Computed values

formula	symmetry	functional	result
monoclinic Zn₂Cu₂Ni₃	C2/m, No. 12	r²SCAN	Bader volume averaged over Ni sites 11.4 Å³; Bader volume averaged over Cu sites 11.6 Å³; Bader volume averaged over Zn sites 11.3 Å³
monoclinic PaNa₃F₇	Cm, No. 8	r²SCAN	Bader volume averaged over Na sites 8.7 Å³; Bader volume averaged over Pa sites 17.7 Å³; Bader volume averaged over F sites 16.8 Å³
La6Cu8P8O3	C222	r²SCAN	Bader volume averaged over La sites 20.5 Å³; Bader volume averaged over Cu sites 12.5 Å³; Bader volume averaged over P sites 20.6 Å³; Bader volume averaged over O sites 13.6 Å³
orthorhombic GaYLaGe	Amm2, No. 38	r²SCAN	Bader volume averaged over La sites 25.1 Å³; Bader volume averaged over Y sites 18.9 Å³; Bader volume averaged over Ga sites 26.9 Å³; Bader volume averaged over Ge sites 30.9 Å³
rhombohedral SnMn₄Te₈	R-3m, No. 166	r²SCAN+rVV10	Bader volume averaged over Mn sites 12.7 Å³; Bader volume averaged over Sn sites 23.0 Å³; Bader volume averaged over Te sites 38.0 Å³
monoclinic PdNi₂La₄	Cc, No. 9	r²SCAN	Bader volume averaged over La sites 25.2 Å³; Bader volume averaged over Ni sites 24.6 Å³; Bader volume averaged over Pd sites 29.3 Å³
hexagonal Bi₂AlTi₆	P-62m, No. 189	r²SCAN	Bader volume averaged over Ti sites 14.0 Å³; Bader volume averaged over Al sites 23.0 Å³; Bader volume averaged over Bi sites 32.8 Å³
orthorhombic ordered Ba₁.₅Ca₀.₅Ge	Ibam, No. 72	r²SCAN	Bader volume averaged over Ba sites 34.3 Å³; Bader volume averaged over Ca sites 16.5 Å³; Bader volume averaged over Ge sites 54.1 Å³
monoclinic RuAg₃I₂Cl₆	C2/m, No. 12	r²SCAN+rVV10	Bader volume averaged over Ag sites 19.6 Å³; Bader volume averaged over Ru sites 12.6 Å³; Bader volume averaged over I sites 38.0 Å³; Bader volume averaged over Cl sites 25.5 Å³
Rh4PtZn2Sn	P4/mmm	r²SCAN	Bader volume averaged over Rh sites 15.9 Å³; Bader volume averaged over Pt sites 16.8 Å³; Bader volume averaged over Zn sites 10.8 Å³; Bader volume averaged over Sn sites 14.5 Å³
BaCoP	P4/nmm	r²SCAN+rVV10	Bader volume averaged over Ba sites 38.1 Å³; Bader volume averaged over Co sites 11.8 Å³; Bader volume averaged over P sites 23.4 Å³
rhombohedral Ga₅Rh₉Sr₄	R-3m, No. 166	r²SCAN	Bader volume averaged over Sr sites 17.4 Å³; Bader volume averaged over Rh sites 20.7 Å³; Bader volume averaged over Ga sites 14.0 Å³
C8H10FN3O5	P21	r²SCAN+rVV10	Bader volume averaged over C sites 6.2 Å³; Bader volume averaged over H sites 4.8 Å³; Bader volume averaged over O sites 16.1 Å³; Bader volume averaged over N sites 12.4 Å³; Bader volume averaged over F sites 16.0 Å³
tetragonal Al₄CuPt	P4/mmm, No. 123	r²SCAN	Bader volume averaged over Pt sites 37.8 Å³; Bader volume averaged over Cu sites 28.4 Å³; Bader volume averaged over Al sites 8.2 Å³
triclinic AgCuSe₂O₈	P-1, No. 2	r²SCAN+U	Bader volume averaged over Ag sites 15.9 Å³; Bader volume averaged over Cu sites 9.2 Å³; Bader volume averaged over Se sites 8.4 Å³; Bader volume averaged over O sites 14.7 Å³
tetragonal GaPt₆Pd₂	P4₂/mnm, No. 136	r²SCAN	Bader volume averaged over Pd sites 13.9 Å³; Bader volume averaged over Pt sites 16.1 Å³; Bader volume averaged over Ga sites 10.4 Å³
cubic Ir₂TiMg₃	Fd-3m, No. 227	r²SCAN	Bader volume averaged over Mg sites 7.2 Å³; Bader volume averaged over Ti sites 9.5 Å³; Bader volume averaged over Ir sites 37.0 Å³
SrRhAl6	P4/mmm	r²SCAN	Bader volume averaged over Sr sites 19.2 Å³; Bader volume averaged over Rh sites 35.6 Å³; Bader volume averaged over Al sites 17.2 Å³
LaCo2SnSb	P4/nmm	r²SCAN	Bader volume averaged over La sites 21.8 Å³; Bader volume averaged over Co sites 15.8 Å³; Bader volume averaged over Sn sites 22.0 Å³; Bader volume averaged over Sb sites 24.6 Å³
U2CoC2H	Immm	r²SCAN	Bader volume averaged over U sites 17.5 Å³; Bader volume averaged over Co sites 12.3 Å³; Bader volume averaged over C sites 11.8 Å³; Bader volume averaged over H sites 4.3 Å³
LiBa2GeH	P21/m	r²SCAN+rVV10	Bader volume averaged over Li sites 4.0 Å³; Bader volume averaged over Ba sites 30.8 Å³; Bader volume averaged over Ge sites 47.0 Å³; Bader volume averaged over H sites 16.1 Å³
ErNiO3	P21/c	r²SCAN+U	Bader volume averaged over Er sites 11.9 Å³; Bader volume averaged over Ni sites 7.3 Å³; Bader volume averaged over O sites 10.9 Å³
orthorhombic PdRhZr₂	Pmc2₁, No. 26	r²SCAN	Bader volume averaged over Zr sites 14.3 Å³; Bader volume averaged over Rh sites 23.0 Å³; Bader volume averaged over Pd sites 22.5 Å³
triclinic AuBaS₆	P-1, No. 2	r²SCAN+rVV10	Bader volume averaged over Ba sites 25.6 Å³; Bader volume averaged over Au sites 21.1 Å³; Bader volume averaged over S sites 24.6 Å³
tetragonal IrCoSi	P4/nmm, No. 129	r²SCAN	Bader volume averaged over Co sites 9.9 Å³; Bader volume averaged over Ir sites 18.1 Å³; Bader volume averaged over Si sites 9.1 Å³
CaAg2ZrF8	I-4	r²SCAN	Bader volume averaged over Ag sites 20.6 Å³; Bader volume averaged over Ca sites 11.9 Å³; Bader volume averaged over Zr sites 9.4 Å³; Bader volume averaged over F sites 13.2 Å³
orthorhombic CrAsO₄	Cmmm, No. 65	r²SCAN+U	Bader volume averaged over Cr sites 7.4 Å³; Bader volume averaged over As sites 6.0 Å³; Bader volume averaged over O sites 10.9 Å³
Y5Zn2Bi	I4/mcm	r²SCAN	Bader volume averaged over Y sites 20.3 Å³; Bader volume averaged over Zn sites 32.9 Å³; Bader volume averaged over Bi sites 44.9 Å³
Sr3Mg2Au4Ga2	P-3m1	r²SCAN	Bader volume averaged over Sr sites 19.7 Å³; Bader volume averaged over Mg sites 8.7 Å³; Bader volume averaged over Au sites 39.9 Å³; Bader volume averaged over Ga sites 22.7 Å³
monoclinic InPd₆Sr₂	C2/m, No. 12	r²SCAN	Bader volume averaged over Sr sites 18.0 Å³; Bader volume averaged over Pd sites 21.1 Å³; Bader volume averaged over In sites 19.3 Å³
monoclinic Sb₃O₁₃P₃	P2₁/m, No. 11	r²SCAN	Bader volume averaged over Sb sites 15.5 Å³; Bader volume averaged over P sites 2.9 Å³; Bader volume averaged over O sites 16.6 Å³
Sc2S2BrCl	Pmm2	r²SCAN+rVV10	Bader volume averaged over Sc sites 10.0 Å³; Bader volume averaged over S sites 28.5 Å³; Bader volume averaged over Br sites 36.5 Å³; Bader volume averaged over Cl sites 31.2 Å³